DFT results

formula & symmetry & method & result \\
\hline
hexagonal CaHfAu₁₀ & P6/mmm, #191 & DFT (PBEsol) & density 15.56 g/cm³; mean distance to the nearest neighbour 2.793 Å; lattice constant a 5.361 Å; lattice constant c 9.384 Å; mean distance from the Au site to its first shell of neighbours 2.849 Å \\
Ti4MoN5 & P-6m2 & DFT (PBEsol) & density 6.207 g/cm³; mean distance to the nearest neighbour 2.113 Å; lattice constant a 2.854 Å; lattice constant c 13.55 Å; mean distance from the Ti site to its 6 nearest neighbours 2.138 Å \\